r2SCAN+rVV10 predicts that the 99Ru Mössbauer spectrum of SrRuB (P4/nmm) has an isomer shift against Ru metal (Ru) of -0.11 mm/s, a quadrupole coupling (Ru) of 1.30 mm/s, a field gradient Vzz (Ru) of 16.8 ×10²¹ V/m² and a field gradient's asymmetry (Ru) of 0.00.
r2SCAN predicts that Ba2Pd2Al3 (C2/m) has a states at the Fermi level per eV per atom of its element (Ba 5d) of 0.67, a states at the Fermi level per eV per atom of its element (Pd 4d) of 0.21 and a states at the Fermi level per eV per atom of its element (Al 3p) of 0.56.
r2SCAN predicts that rutile HfO2 (P42/mnm) has a mean Bader basin volume (Hf) of 10.0 Å³ and a mean Bader basin volume (O) of 13.8 Å³.
r2SCAN+rVV10 predicts that Cs2NiAs2 (Cmcm) has an energy above hull of 0.0 meV/atom, a cohesive energy of 3.08 eV/atom and a density of 5.05 g/cm³.
r2SCAN gives Mg6ScCa5 (Immm, No. 71) (remark: metallic, and in good metals electrons carry most of the heat) a bulk over shear modulus of 1.68, a longitudinal sound speed of 5.39 km/s, a transverse sound speed of 3.11 km/s, a mean sound speed of 3.45 km/s, a Debye temperature of 332 K and a minimum lattice thermal conductivity of 0.67 W/(m K).
r2SCAN predicts that Sn5InMg4 (P4/mmm, No. 123) has a unscreened plasma energy of free electrons of 8.01 eV, a least unscreened plasma energy over polarisations of 5.68 eV, a lowest plasmon of 12.62 eV, a plasmonic quality −ε1/ε2 at 633 nm of 0.87, a sunlight absorbed by an opaque piece of 17 % and a daylight through a 10 nm film of 15 %.
r2SCAN gives Pd2Rh3Nb3 (Pmmm, No. 47) a reflectance (450 nm) of 61 %, a reflectance (550 nm) of 65 %, a reflectance (633 nm) of 67 % and a reflectance (650 nm) of 67 %.
r2SCAN+rVV10 shifted to the HSE06 gap gives C7H4AgBrO3 (P2_1/c, No. 14) an onset of direct absorption at 1 per μm of 3.69 eV, a computed onset above band gap of 0.09 eV, an onset of direct absorption at 10 per μm of 4.13 eV, a direct absorption at 589 nm of 0.00 per μm and an efficiency of an ideal solar cell 0.5 μm thick by direct absorption of 0.6 %.
r2SCAN gives Fe4Rh15Ir (P4/mmm) a volume of 13.6 Å³/atom.
r2SCAN shifted to the HSE06 gap gives Rb3WH7 (Fmm2) a refractive index at long wavelengths of 1.76, an electronic permittivity of 3.09, a refractive index at 589 nm of 1.81, a birefringence at long wavelengths of 0.010, a birefringence at 589 nm of 0.017 and an onset of direct absorption at 1 per μm of 2.91 eV.
r2SCAN gives V2LaRb3O8 (P2_1/m, No. 11) a mean Bader basin volume (Rb) of 24.7 Å³, a mean Bader basin volume (La) of 18.6 Å³, a mean Bader basin volume (V) of 7.4 Å³ and a mean Bader basin volume (O) of 16.7 Å³.
r2SCAN predicts that Sn3Ba9N2 (P-3m1, No. 164) has a nearest neighbours (Ba–N) of 2.54 Å and a nearest neighbours (Ba–Sn) of 3.91 Å.